Calculated properties

cubic ZrAg3NaSe4 (P-43m) was studied in PBEsol, where its Poisson's ratio (Hill average) equals 0.370, its longitudinal speed of sound in a polycrystal equals 3.099 km/s, its transverse speed of sound in a polycrystal equals 1.407 km/s and its elastic Debye temperature equals 157.8 K.
Within PBEsol, cubic InZr3C (Pm-3m) is found to have a Poisson's ratio (Hill average) of 0.260.